Calculated properties

| formula | symmetry | system | theory | result |
|---|---|---|---|---|
| YInN2 | P3m1 | using the ScInN2 cell parameters | PBE | nearest-neighbor distance averaged over all atoms 2.132 Å; mean Y-site bond distance (CN = 4) 2.172 Å |
| HfZrC2 | P4/mmm | +1% strain along the [001] axis, no transverse cell relaxation | PBE | nearest-neighbor distance averaged over all atoms 2.341 Å; shortest center-to-vertex distance in the Hf coordination polyhedron 2.341 Å; d_max from Hf to its first coordination shell 2.363 Å |
| Zr7NbN8 | C2/m | on the lattice of Ti7NbN8 | PBEsol | nearest-neighbor distance averaged over all atoms 2.106 Å; mean Zr-site bond distance (CN = 6) 2.116 Å |
| InGaAl2O6 | R3 | +2% biaxial strain in the (0001) plane, other dimensions held | PBE | nearest-neighbor distance averaged over all atoms 1.965 Å; shortest center-to-vertex distance in the In coordination polyhedron 2.129 Å; d_max from In to its first coordination shell 2.310 Å |
| cinnabar CdTe | P3121 | on the lattice of HgTe | PBEsol | nearest-neighbor distance averaged over all atoms 2.800 Å; mean Cd-site bond distance (CN = 2) 2.800 Å |
| Fe2Ni | P-3m1 | +1.5% biaxial (10-10) strain at constant perpendicular cell length | PBEsol | nearest-neighbor distance averaged over all atoms 2.420 Å; shortest center-to-vertex distance in the Ni coordination polyhedron 2.439 Å; d_max from Ni to its first coordination shell 2.464 Å |
| In6TeSe3S2 | - | two-dimensional crystal | PBEsol | nearest-neighbor distance averaged over all atoms 2.609 Å; thickness d from the bottommost to the topmost atom 5.532 Å; cell parameter a 6.913 Å; mean In-site bond distance (CN = 4) 2.668 Å |
| CsGeBrI2 | Pm | on the lattice of CsGeClI2 | PBEsol | nearest-neighbor distance averaged over all atoms 2.971 Å; mean distance between the Br site and its first-shell neighbors 2.573 Å |
| YScAlN3 | Imm2 | using the YScGaN3 cell parameters | r2SCAN | nearest-neighbor distance averaged over all atoms 2.185 Å; mean Al-site bond distance (CN = 6) 2.221 Å |
| Ag5InSn2 | Pmm2 | +2.4% biaxial strain in the (010) plane, other dimensions held | PBE | nearest-neighbor distance averaged over all atoms 3.031 Å; shortest center-to-vertex distance in the In coordination polyhedron 3.032 Å; d_max from In to its first coordination shell 3.361 Å |
| Sn3S4Se2 | - | two-dimensional crystal, using the Mo3S4Se2 cell parameters | PBEsol | nearest-neighbor distance averaged over all atoms 2.473 Å; thickness d from the bottommost to the topmost atom 9.100 Å; mean Sn-site bond distance (CN = 6) 2.791 Å |
| AlBN2 | P-4m2 | sheared by +2.4% between the [100] and [001] axes | PBEsol | nearest-neighbor distance averaged over all atoms 1.683 Å; shortest center-to-vertex distance in the Al coordination polyhedron 1.834 Å; d_max from Al to its first coordination shell 1.851 Å |
| Fe2SSe | P21/m | -3% strain along the [100] axis, no transverse cell relaxation | PBE | nearest-neighbor distance averaged over all atoms 2.315 Å; shortest center-to-vertex distance in the Fe coordination polyhedron 2.242 Å; d_max from Fe to its first coordination shell 2.728 Å |
| BaPbTi2O6 | P4/mmm | using the BaPbHf2O6 cell parameters | PBEsol | nearest-neighbor distance averaged over all atoms 2.233 Å; mean Ti-site bond distance (CN = 6) 2.073 Å |
| MgSnSb2 | R3m | using the MgSnBi2 cell parameters | r2SCAN | nearest-neighbor distance averaged over all atoms 2.851 Å; mean Sb-site bond distance (CN = 4) 2.906 Å |
| Fe3SeO6 | R3 | using the Fe3SO6 cell parameters | r2SCAN | nearest-neighbor distance averaged over all atoms 1.846 Å; mean Se-site bond distance (CN = 3) 1.780 Å |